Simulation summary

α-cristobalite SiO2(101) with a single-silanol density of 4.9 nm⁻², band of the symmetric C-H stretch of CH2 bonded to C and Si (one mode per cell) at the reacting site after the step O-H* + Si(nPr)Cl3 → O-Si(nPr)Cl2* + HCl, 1.6 nm² cell by rev-vdW-DF2 (remark: not checked against measurements; the product may have lower forms) -> out-of-plane IR intensity per cell 0.3 km/mol
clean Si(001)-2×1, band of the bend of SiH bonded to C and two Si (the 3rd highest in wavenumber of 3 such; one mode per cell) at the reacting site after the step Si2H6(g) → Si2H5* + H* (at the two atoms of one dimer (bare Si and bare C)), 2.4 nm² cell by GGA-PBEsol (remark: not checked against measurements; the product may have lower forms) -> out-of-plane IR intensity per cell 0.0 km/mol
hydroxylated monoclinic HfO2(-111), with 2.3 terminal OH and 2.3 bridging OH per nm², band of the bend of OH bonded to two Hf (the 2nd highest in wavenumber of 5 such; one mode per cell) at the reacting site before the step O-H* + O-HfCl3* → (O)2HfCl2* + HCl (earlier: HfCl4 binds at O-H and loses Cl as HCl), 1.3 nm² cell by r2SCAN+rVV10 (remark: not checked against measurements) -> out-of-plane IR intensity per cell 18 km/mol
β-Si3N4(0001) with surface densities of 6.0 nm⁻² for NH2 and 6.0 nm⁻² for NH, band of the N-H stretch of hydrogen-bonded NH bonded to two Si (mixed with the N-H stretch of weakly hydrogen-bonded NH bonded to two Si; one mode per cell) at the reacting site after the step Mo(CO)6 → Mo(CO)5* + CO, 1.5 nm² cell by rev-vdW-DF2 (remark: not checked against measurements; the product may have lower forms) -> out-of-plane IR intensity per cell 15 km/mol
hydroxylated α-Al2O3(0001), with 15.3 bridging OH per nm², band of the O-H stretch of hydrogen-bonded OH bonded to two Al (one mode per cell) at the reacting site before the step O-H* + MoF6 → O-MoF5* + HF, 1.4 nm² cell by GGA-PBEsol (remark: not checked against measurements; rough, from few k-points) -> integrated IR absorption intensity per cell, summed over both in-plane polarisations 700 km/mol
clean Si0.75Ge0.25(001)-2×1, band of the rock of SiH2 bonded to Si (mixed with the wag of SiH2 bonded to Si; one mode per cell) at the reacting site after the step Si2H6(g) → Si2H5* + H* (at the two atoms of one dimer (bare Si and bare Si)), 2.4 nm² cell by GGA-PBEsol (remark: not checked against measurements; the product may have lower forms; rough, from few k-points) -> integrated IR absorption intensity per cell, summed over both in-plane polarisations 60 km/mol
bare AlN(10-10), band of the rock of CH3 bonded to N (mixed with the umbrella of CH3 bonded to Si; the highest in wavenumber of 4 such; one mode per cell) at the reacting site after the step SiMe3(NMe2) → SiMe3* + NMe2*, 0.9 nm² cell by rev-vdW-DF2 (remark: not checked against measurements; the product may have lower forms) -> out-of-plane IR intensity per cell 15 km/mol